First-principles data

Compound  Space group  Case  Functional  Result
NaGaTe₂(1 0 1) slab  No. 140  10.4 Å film  r2SCAN meta-GGA  electron affinity 3.97 eV
CrAsBr  No. 160  -  DFT (PBEsol)  largest spin moment on one atom 2.506 μB
NiCu₂(1 1 1) slab  No. 225  15.9 Å film  DFT-LDA  work function 5.40 eV
InGaSeTe  No. 160  under +1% of biaxial strain in the (0001) plane (on the ordered crystal's own axes)  PBE+D3(BJ)  lattice constant a 4.089 Å; lattice constant c 24.70 Å
HfWO₄(1 0 0) slab  No. 65  6.8 Å film  r2SCAN meta-GGA  work function 4.36 eV
HfZrN₂  No. 166  -  DFT (PBEsol)  density of states within about 0.2 eV of the Fermi level 0.314 states/eV per atom; mean Fermi velocity 8.379 10⁵ m/s
Ga₃PAsSb(112̄0) slab  No. 156  4.1 Å film  DFT (PBEsol)  ionization potential 5.20 eV
Ni₂Cu₃  -  (001) thin film, about 13 Å thick ({110} on the underlying cubic axes)  DFT (PBE)  work function 4.52 eV